Calculated properties

In2GaP2Sb (P3m1); GGA-PBEsol; lowest optical phonon at the zone centre (negative if imaginary): 42.89 cm⁻¹
ordered Sn0.2Si0.8C (P3m1, #156); MACE-MPA-0 (machine-learned potential); lowest optical phonon at the zone centre (negative if imaginary): 91.79 cm⁻¹
Ta2RuCo (P4/mmm); GGA-PBEsol (remark: not the ground state); lowest optical phonon at the zone centre (negative if imaginary): -37.14 cm⁻¹
MgHgZn2Te4 (P-4m2); PBE+D3; lowest optical phonon at the zone centre (negative if imaginary): 16.08 cm⁻¹
wurtzite GaAs (P63mc); GGA-PBEsol; lowest optical phonon at the zone centre (negative if imaginary): 56.70 cm⁻¹
ordered W0.5Mo0.5SSe (P3m1, #156), -2.4% (0001) biaxial strain; PBE+D3(BJ); lowest optical phonon at the zone centre (negative if imaginary): 31.52 cm⁻¹; mean electronic relative permittivity: 12.98; long-wavelength refractive index (mean over directions): 3.603
ordered LiCl0.75Br0.25 (Cmmm, #65); PET-OMAD-S (machine-learned potential); lowest optical phonon at the zone centre (negative if imaginary): 89.00 cm⁻¹
hcp Sm (P63/mmc); PET-OMat-S (machine-learned potential); lowest optical phonon at the zone centre (negative if imaginary): 40.18 cm⁻¹
MnKCsF4 (I4mm, #107); CHGNet 0.3.0+D3(BJ) (machine-learned potential); lowest optical phonon at the zone centre (negative if imaginary): 53.16 cm⁻¹
Hg4Mg2S3Te3 (P3m1, #156); PET-OMat-S (machine-learned potential); lowest optical phonon at the zone centre (negative if imaginary): 14.49 cm⁻¹
In4AsN3 (P-43m, #215), ε_[111] = +1.5%, uniaxial; GFN1-xTB (tight binding); lowest optical phonon at the zone centre (negative if imaginary): 47.61 cm⁻¹
WTeO6 (R-3), +1% biaxial strain in the (0001) plane; GGA-PBE; lowest optical phonon at the zone centre (negative if imaginary): 153.5 cm⁻¹; mean electronic relative permittivity: 6.032; long-wavelength refractive index (mean over directions): 2.456; birefringence (extraordinary less ordinary index): 0.049
NiCoRu2Si8 (R3m, #160); MACE-MPA-0 (machine-learned potential); lowest optical phonon at the zone centre (negative if imaginary): 56.10 cm⁻¹
ordered Cd0.75Hg0.25Se (P-43m, #215); GGA-PBEsol; lowest optical phonon at the zone centre (negative if imaginary): 28.25 cm⁻¹
2H-SnS2 (P-3m1); DFT-LDA; lowest optical phonon at the zone centre (negative if imaginary): 209.4 cm⁻¹
Si2GeSn (P3m1), at 4 GPa; LDA+SOC; lowest optical phonon at the zone centre (negative if imaginary): 43.36 cm⁻¹